Simulation summary

hybrid DFT (HSE06) predicts that Y4Os2Ni2SiGe7 in Cm has a mixing energy relative to Y₂OsNiGe₄ and Y₂OsNiSi₄ in the Amm2 structure of -11.30 meV/atom.